Simulation summary

Crystal & Case & Method & Remark & Zn 2p3/2 BE shift from the substrate signal [eV] & ΔBE_initial(Zn 2p3/2) vs. substrate peak [eV] & Final-state component of the Zn 2p3/2 CLS (referenced to the substrate line) [eV] \\
\hline
fluorinated wurtzite ZnO(10-10), with 11.9 F per nm² & surface Zn atom (bonded to O and 2 F, and to 2 F of the adsorbate; 2.7 Å below the adsorbate-free surface's top heavy atom) beside reacted WF6 (split into F5W (on O and Zn) and F (on Zn)), coverage 0.75 per nm² & r²SCAN ΔSCF on r²SCAN+rVV10 geometries & its lab check passed, but had no case like this; the surface is metastable, as it has a lower form; other products may be lower & 1.16 & 0.44 & 0.72 \\